| Formula | Symmetry | Case | Method | Remark | Formation energy [eV/atom] | experimental value |
|---|---|---|---|---|---|---|
| LaYAl₂O₆ | Imm2 | - | MACE-MPA-0 (machine-learned potential) | - | -3.44 | - |
| GaBiO₄ | P3₁21 | - | WC | doubtful: it includes the strain energy of another functional's geometry | -1.00 | - |
| moissanite-6H (SiC) | - | started as P63mc (form 1) | PET-OMAD-S (machine-learned potential) | - | -0.27 | formation enthalpy = -65.2 kJ/mol (6H, 298 K) |
| NaFe₅O₈ | R-3m | - | PBE+U | - | -1.71 | - |